First-principles data

formula	case	method	remark	ionization potential [eV]
gallium nitride (GaN)	ultrathin sheet	rSCAN	-	5.6
In2AlGaSe2Te2	ultrathin sheet	PBEsol	doubtful	5.7
In2SeS	ultrathin sheet, under an in-plane biaxial strain of +3%	r2SCAN	doubtful	6.3
tungsten ditelluride (WTe2)	ultrathin sheet, ΔL/L_0 = +1.6% along the in-plane direction orthogonal to a shortest lattice vector, other dimensions clamped	HSE06@PBE	-	4.8
indium monotelluride (InTe)	ultrathin sheet	LAK	-	5.6
germanium selenide (GeSe)	ultrathin sheet	PBEsol	-	4.3
Bi2Se2Te	sheet, +1.6% biaxial strain in its plane	PBEsol	-	6.1
HfZrS4	sheet, +1.6% uniaxial strain along a shortest lattice vector	LDA	-	6.5